DFT-PBE run on PtWO4 in P2/c, No. 13 finished: avg. NN distance at the Pt site (6 neighbors) = 2.199 Å